Computed values

formula	case	method	remark	net Ru GPC at 200 °C [atoms/nm²]
thermal ALD of Ru on Ru(10-15) using (ethylbenzene)(1,3-cyclohexadiene)Ru(0) followed by NH3	doses: 10 Pa for 2 s then 100 Pa for 10 s, with 5 s purges, PhEt: ethylbenzene, chd: 1,3-cyclohexadiene	a mean-field microkinetic model on r2SCAN+rVV10//rev-vdW-DF2 (worse than guessing on published processes)	this model missed its lab check; every site acts as a step edge in the model; the precursor already loosens a ligand as it lands; the model has no sink for the precursor's carbon, so any that stays limits growth; self-limited growth, with solid C favoured; not yet steady; growth that counts as self-limited may still rise with the dose	0.22